First-principles data

## baddeleyite (ZrO2), interstitial F next to a substitutional Nb impurity at the Zr site, charge +1, spin 1/2, about C1 symmetry, nucleus: Zr with 7 O at 2.07 to 2.29 Å and 1 F at 2.25 Å, 2.22 Å from the atom with the most spin
PBEsol on HSE06 geometries results
remark: a lower, rearranged state exists
C_Q(⁹¹Zr): 24.1 MHz
spin density integrated over the atom's Voronoi cell: -0.001 electrons